Computed values

Within r2SCAN+rVV10, the etch step (*O)2Si(OH)2 + H2O(g) → (*O)Si(OH)3 + *OH (H2O breaking the Si-O back bond) on amorphous SiO₂ with an OH coverage of 4.1 nm⁻² (1.45 nm² cell, Si site starting with 1.60, 1.63, 1.64 and 1.64 Å bonds to O) (remark: one patch of a glass that a learned potential made; one site of one small amorphous model; the surface is metastable, as it has a lower form) is found to have a Bader atomic charge of the reacting silicon atom in the transition-state structure of 3.33 e and a Bader atomic charge of the reacting hydrogen atom in the transition-state structure of 0.67 e.